DFT results

compound, symmetry, case, method, remark, result
trigonal HgGeNAs, "P3m1, #156", -, DFT (LDA), -, E_f 0.29 eV atom⁻¹
hexagonal RuMo, "P-6m2, #187", -, DFT-PBEsol, without LO-TO splitting, highest-frequency Γ mode without LO–TO splitting 160 cm⁻¹
tetragonal Al3CuNiRh, "P4mm, #99", -, DFT-PBEsol, -, "near-Fermi-level density of states (DOS, window half-width ≈ 0.2 eV) 0.307 states/eV per atom"
trigonal ZnCdO2, "P3m1, #156", "(0001) biaxial strain, ε∥ = -1.5%, ε⊥ = 0", DFT-PBEsol, -, computed VBM–CBM gap 0.00 eV